Simulation summary

Sc<sub>3</sub>AuGe<sub>3</sub> in C2/m by r²SCAN => closest Ge–Ge contact distance 2.46 Å, minimum gold–germanium bond distance d<sub>min</sub> 2.52 Å, minimum scandium–germanium bond distance d<sub>min</sub> 2.79 Å
MgNiIr<sub>2</sub> in Cm by r²SCAN => minimum magnesium–nickel bond distance d<sub>min</sub> 2.57 Å, minimum nickel–iridium bond distance d<sub>min</sub> 2.57 Å, closest Ir–Ir contact distance 2.60 Å
CaFe2Ge3 in Cmcm by r²SCAN => minimum iron–germanium bond distance d<sub>min</sub> 2.39 Å, minimum calcium–germanium bond distance d<sub>min</sub> 3.04 Å
C<sub>18</sub>H<sub>10</sub>Cl<sub>2</sub>O<sub>2</sub> in P-1 by r²SCAN+rVV10 => minimum carbon–hydrogen bond distance d<sub>min</sub> 1.08 Å, minimum carbon–oxygen bond distance d<sub>min</sub> 1.21 Å, closest C–C contact distance 1.35 Å, minimum carbon–chlorine bond distance d<sub>min</sub> 1.78 Å